Simulation summary

formula, symmetry, case, functional, remark, principal ⁶⁷Zn hyperfine value (smallest in size) [MHz], principal ⁶⁷Zn hyperfine value (middle in size) [MHz], principal ⁶⁷Zn hyperfine value (largest in size) [MHz]
wurtzite zinc(II) oxide, No. 186, "zinc vacancy, charge -1, spin 1/2, about Cs symmetry, nucleus: Zn with 4 O at 1.96 to 1.99 Å, 3.55 Å from the atom with the most spin, mean of 2 alike", hybrid DFT (HSE06), the isotropic part lacks core polarization, -0.86, -1.06, -1.12
IGZO (InGaZnO4), No. 10, "zinc-on-gallium antisite, Ga and Zn ordered in rows, charge 0, spin 1/2, about Cs symmetry, nucleus: Zn with 5 O at 1.96 to 2.17 Å, 2.07 Å from the atom with the most spin, mean of 2 alike", hybrid DFT (HSE06), the isotropic part lacks core polarization, -10.4, -11.1, -12.5